According to r2SCAN meta-GGA, B on Si's site with added H near the interface of pseudomorphic Si0.75Ge0.25 on Si(001) (0.7 angstroms inside the Si₀.₇₅Ge₀.₂₅ from interface 1) (remark: one site in one model; not checked against measurements) has a H BE w.r.t. isolated atom (Fermi level at Si₀.₇₅Ge₀.₂₅ VB maximum, positive = bound) of 1.92 eV, an energy gain on capture of a neutral H atom from vacuum (Fermi level at the centre of the Si₀.₇₅Ge₀.₂₅ gap, positive if exothermic) of 1.63 eV and an energy released on binding a free H atom with the Fermi level at the bottom of the Si₀.₇₅Ge₀.₂₅ conduction band of 1.35 eV.
According to HSE06 hybrid DFT, substitutional B on the Si site with added H near the Si₃N₄/Si(001) interface (at a depth of 0.7 Å in the Si from interface 1) (remark: one site in one model; includes a wider rearrangement of the stack; not checked against measurements) has an E_bind of H (isolated-atom reference, positive = stable against loss of the atom), same charge +1 with and without the atom of 2.12 eV, an E_bind of H (isolated-atom reference, positive = stable against loss of the atom), same charge 0 with and without the atom of 2.84 eV, an E_bind of H (isolated-atom reference, positive = stable against loss of the atom), same charge -1 with and without the atom of 1.82 eV, a BE relative to gas-phase atomic H (EF − EV = 0 in Si, positive = favorable binding) of 2.48 eV, a H binding energy with respect to the isolated atom, Fermi energy at the centre of the Si band gap (positive if binding is favourable) of 2.84 eV and a binding energy Eb with respect to a free H atom (EF at the Si CBM, Eb > 0 if bound) of 2.27 eV.
At the HISS level, an N vacancy with added H near the SiO₂/GaN(11̄00) interface (0.5 angstroms inside the GaN from interface 1) (remark: one site in one model; includes a wider rearrangement of the stack; not checked against measurements) shows an E_bind of H (isolated-atom reference, positive = stable against loss of the atom), same charge -2 with and without the atom of 2.85 eV and an energy released on binding a free H atom with the Fermi level at the bottom of the GaN conduction band of 2.26 eV.
At the HSE06 hybrid DFT level, a V_O–H complex near the m-HfO₂(001)/a-SiO₂ interface (located in the monoclinic-phase HfO₂, 0.7 Å off interface #1) (remark: one site in one model; the defect moves or rebonds away from this site; the passivant doesn't stay bonded at the defect; includes a wider rearrangement of the stack; its depth differs with its charge; not checked against measurements) shows a binding energy (positive if bound) relative to a free H atom (Fermi level at the VBM of monoclinic HfO2) of 5.39 eV and a binding energy (positive if bound) relative to a free H atom (Fermi level at mid-gap of monoclinic HfO2) of 2.55 eV.
At the HSE06 hybrid DFT level, Ge on Si's site with added H near the interface of nitrided SiO2 on the polar faces of 4H-SiC (3.2 Å into the 4H-SiC from interface 1 (4H-SiC Si face (0001), SiO₂ nitrided)) (remark: one site in one model; not checked against measurements) shows an E_bind of H (isolated-atom reference, positive = stable against loss of the atom), same charge 0 with and without the atom of -0.11 eV, a binding energy relative to an isolated H atom (positive if bound) with the Fermi level at the 4H-SiC valence band maximum of 2.11 eV, a binding energy relative to an isolated H atom with the Fermi level at midgap of 4H-SiC (positive = bound) of 0.54 eV and an energy cost of removing the bound H as a free atom with EF at the conduction band edge of 4H-SiC of 1.18 eV.
According to HISS, substitutional P on the Si site with added H near the Si₄O₅N₂/Si(001) interface (at a depth of 1.0 Å in the Si from interface 1) (remark: one site in one model; not checked against measurements) has an E_bind of H (isolated-atom reference, positive = stable against loss of the atom), same charge +1 with and without the atom of 1.66 eV, an E_bind of H (isolated-atom reference, positive = stable against loss of the atom), same charge 0 with and without the atom of 3.11 eV, a BE relative to gas-phase atomic H (EF − EV = 0 in Si, positive = favorable binding) of 2.17 eV, a H binding energy with respect to the isolated atom, Fermi energy at the centre of the Si band gap (positive if binding is favourable) of 2.34 eV and a binding energy Eb with respect to a free H atom (EF at the Si CBM, Eb > 0 if bound) of 3.05 eV.